{"formula": "the reaction CH3CHC* → CH2CHC* + H* on Al/Cu-terminated θ-CuAl2(101)", "xc": "harmonic transition-state theory on rev-vdW-DF2", "remark": "this method missed its lab check on barriers", "log10 of the rate constant of the forward reaction in s⁻¹ at 200 °C": -0.5, "log10 of the rate constant of the forward reaction in s⁻¹ at 300 °C": 1.8, "log10 of the rate constant of the forward reaction in s⁻¹ at 400 °C": 3.4, "log10 of the reverse rate coefficient in s⁻¹ per surface site at 300 °C, for unit coverages of the reacting species": 3.9}
{"formula": "hexagonal GeO2", "case": "hafnium replacing germanium next to phosphorus replacing germanium, charge 0, spin 1/2, about C1 symmetry, nucleus: O with 2 Ge at 1.73 to 1.79 Å, 1.79 Å from the atom with the most spin, the lower in isotropic coupling's size of 2 such", "xc": "r²SCAN on HSE06 geometries", "remark": "this charge is never the stable one", "¹⁷O quadrupole coupling constant [MHz]": -6.39, "site spin magnetisation (Voronoi-cell integration) [electrons]": 0.116}